Calculated properties

| Compound | Space group | System | Method | Lowest direct r2SCAN+G0W0 bandgap [eV] | Smallest vertical gap minus band gap by single-shot GW on r2SCAN orbitals [eV] | experiment |
|---|---|---|---|---|---|---|
| Zn2GeO4 | I-42d | start: r²SCAN | G0W0 from r²SCAN | 4.51 | 0.05 | Zn2GeO4 (willemite, R-3): band gap = 4.6 eV |
| Sr3AlP3 | Cmce | start: r²SCAN | G0W0 from r²SCAN | 2.16 | 0.00 | - |
| BPSe4 | I-4 | - | G0W0 from r²SCAN | 2.85 | 0.59 | - |